First-principles data

## Mn2PtNi5 (Cmmm, #65)
DFT (PBEsol) results
density: 10.84 g/cm3
mean nearest-neighbor separation: 2.488 Å
unit cell dimension a: 7.163 Å
b-axis length: 7.192 Å
unit-cell parameter c: 3.559 Å
mean distance between the manganese site and the 12 closest atoms: 2.531 Å

## Fe2SeTe (P4mm)
rev-vdW-DF2 results
density: 6.818 g/cm3
mean nearest-neighbor separation: 2.431 Å
unit cell dimension a: 3.565 Å
unit-cell parameter c: 6.100 Å
mean distance between the iron site and the 8 closest atoms: 2.497 Å

## CsTlNb2O7 (P4/mmm, #123)
DFT (PBEsol) results
density: 6.229 g/cm3
mean nearest-neighbor separation: 2.109 Å
unit cell dimension a: 3.844 Å
unit-cell parameter c: 11.46 Å
mean distance between the thallium site and the 12 closest atoms: 2.720 Å

## BiSbSe3 (R3m)
r2SCAN meta-GGA results
density: 6.942 g/cm3
mean nearest-neighbor separation: 2.837 Å
unit cell dimension a: 4.094 Å
unit-cell parameter c: 28.06 Å
mean distance between the selenium site and the 6 closest atoms: 2.982 Å

## GdGa3O6 (Cm, #8)
DFT (PBEsol) results
density: 6.347 g/cm3
mean nearest-neighbor separation: 1.902 Å
unit cell dimension a: 12.63 Å
b-axis length: 3.232 Å
unit-cell parameter c: 6.032 Å
lattice parameter β (conventional cell): 100.6 deg

## MgZnSiSe4 (C2/m)
DFT (PBE) results
density: 4.218 g/cm3
mean nearest-neighbor separation: 2.414 Å
unit cell dimension a: 13.59 Å
b-axis length: 7.260 Å
unit-cell parameter c: 7.039 Å
lattice parameter β (conventional cell): 100.4 deg

## GeTeSe4 (Cmmm, #65)
DFT (PBEsol) results
density: 5.423 g/cm3
mean nearest-neighbor separation: 2.609 Å
unit cell dimension a: 8.894 Å
b-axis length: 9.111 Å
unit-cell parameter c: 3.900 Å
average distance from the Se site to the atoms in its nearest-neighbour shell: 2.766 Å

## SrPbTiSnS6 (F-43m, #216)
DFT (PBE) results
density: 4.610 g/cm3
mean nearest-neighbor separation: 2.621 Å
unit cell dimension a: 9.803 Å
mean distance between the sulfur site and the 2 closest atoms: 2.451 Å

## BaSiN2 (R3m, #160)
PBE+D3(BJ) results
density: 5.107 g/cm3
mean nearest-neighbor separation: 1.935 Å
unit cell dimension a: 3.289 Å
unit-cell parameter c: 20.14 Å
mean distance between the barium site and the 3 closest atoms: 2.427 Å

## Ga2InSbAs2 (P3m1)
r2SCAN meta-GGA results
density: 5.440 g/cm3
mean nearest-neighbor separation: 2.548 Å
unit cell dimension a: 4.214 Å
unit-cell parameter c: 10.44 Å
mean distance between the indium site and the 4 closest atoms: 2.703 Å

## KNaCr2Se4 (C2/m), spins alternating (010) planes
DFT (PBEsol) results
density: 4.701 g/cm3
mean nearest-neighbor separation: 2.656 Å

## TiNi (nitinol) (P4/mmm, #123)
DFT (PBEsol) results
density: 6.776 g/cm3
mean nearest-neighbor separation: 2.570 Å
unit cell dimension a: 3.000 Å
unit-cell parameter c: 2.901 Å
mean distance between the nickel site and the 12 closest atoms: 2.697 Å
measured: TiNi (austenite, Pm-3m): density = 6.45 g/cm³

## MoReTe4 (P-6m2, #187)
rVV10 results
density: 8.171 g/cm3
mean nearest-neighbor separation: 2.753 Å
unit cell dimension a: 3.663 Å
unit-cell parameter c: 13.86 Å
mean distance between the tellurium site and the 3 closest atoms: 2.753 Å

## ordered In0.8Al0.2Sb (Imm2, #44)
DFT (PBE) results
density: 5.178 g/cm3
mean nearest-neighbor separation: 2.801 Å
unit cell dimension a: 4.635 Å
b-axis length: 23.16 Å
unit-cell parameter c: 6.544 Å
mean distance between the indium site and the 4 closest atoms: 2.865 Å

## TiWN2 (R-3m)
DFT (PBE) results
density: 10.90 g/cm3
mean nearest-neighbor separation: 2.131 Å
unit cell dimension a: 3.007 Å
unit-cell parameter c: 15.15 Å
mean distance between the tungsten site and the 6 closest atoms: 2.179 Å

## Y2LuScO6 (P3m1, #156), P3m1 ordering, 30% unlike pairs
DFT (PBE) results
density: 6.367 g/cm3
mean nearest-neighbor separation: 2.216 Å
unit cell dimension a: 3.584 Å
unit-cell parameter c: 23.14 Å